Calculated properties

single Si adatom on uncoated GaAs(110) / transition-state theory on PBEsol with r2SCAN+rVV10's prefactor (remark: the same calculation in r2SCAN+rVV10 missed its lab check on barriers; the adatom is metastable, as it's lower once it enters or rearranges the surface) / single-path hopping rate in the second most favorable direction at 25 °C: 0.00089 s⁻¹ / single-path hopping rate in the second most favorable direction at 100 °C: 1.3 s⁻¹ / single-path hopping rate in the second most favorable direction at 250 °C: 5200 s⁻¹ / single-path hopping rate in the second most favorable direction at 400 °C: 520000 s⁻¹